First-principles data

low-density a-InGaZnO4 model with ρ = 5.24 g·cm⁻³, O atom (bonded to 2 In and 2 Zn; 3.67 Å from the defect) (the lower in coupling of 2 such) at interstitial H (charge +1; as a hydroxyl; nearest metals Zn at 2.5 Å, Zn at 2.5 Å, In at 2.8 Å, In at 2.8 Å and Ga at 2.9 Å)
functional: LAK on r²SCAN geometries
remark: such values missed their lab check; a learned potential made the glass; includes a lasting rearrangement of the glass
quadrupole coupling C_Q of ¹⁷O: 0.92 MHz